{"formula": "F added to a regular C-C bond near the SiO2/4H-SiC polar-face interface (model 4)", "case": "1.1 Å from the SiO2/4H-SiC(0001) Si-face interface (interface 1), on the 4H-SiC side", "xc": "HSE06", "remark": "one site in one model; a metastable level; the passivant doesn't stay bonded at the defect; the defect moves or rebonds away from this site; its depth differs with its charge; this method missed its lab check", "thermodynamic transition level ε(0/-1) relative to the 4H-SiC valence band maximum [eV]": 0.96}